First-principles data

Within HSE06 hybrid DFT, neutral Nb_{Mo} (site 2 of 2) in a sheet of NbMo₂Se₆ (vs. pure elements, 27 atoms/cell) (remark: doubtful: it includes the strain energy of another functional's geometry) is found to have a formation enthalpy of -0.60 eV.